Calculations on rhombohedral ordered AuAl0.5Ga0.5O2 (R-3m) with GAM yield a computed electronic band gap of 0.35 eV.
With PBEsol, we obtain for cubic SnIrCoMg (F-43m) (+3% biaxial strain in the (110) plane, other dimensions held) a mean nearest-neighbor separation of 2.701 Å, a min. Ir–1NN distance of 2.710 Å and a first-shell Ir bond distance (max.) of 2.755 Å.
Calculations on TiMoRu2 (P4/mmm) with TPSS (remark: doubtful: the average over energy may be far from the value at the Fermi level itself, and can even change the other way) yield an average DOS within approximately ±0.2 eV of the Fermi level of 0.745 states/eV per atom.
Calculations on orthorhombic Al4Pt2WTi (Pmm2) (-3% biaxial strain in the (001) plane) with r2SCAN yield a unit cell dimension a of 3.747 Å, a lattice parameter b of 3.896 Å, a unit-cell parameter c of 8.020 Å, a crystal density of 10.35 g/cm3, a mean nearest-neighbor separation of 2.645 Å and a min. Pt–1NN distance of 2.596 Å.
With HSE06, we obtain for trigonal WTa2SiC4 (P3m1) (+2.25% biaxial strain in the (0001) plane) a computed electronic band gap of 0.00 eV.
With r2SCAN, we obtain for orthorhombic W4TaZrV2Si4 (Amm2) a mean atomic volume of 14.8 Å3/atom.
With HSE06, we obtain for orthorhombic Al6Rh2IrCo2Ru (Fmm2) a computed electronic band gap of 0.00 eV.
With SevenNet-l3i5+D3(BJ) (machine-learned potential), we obtain for C24F16N2 (P21/c) (remark: without LO-TO splitting) a highest optical phonon frequency at Γ of 1603 cm^-1.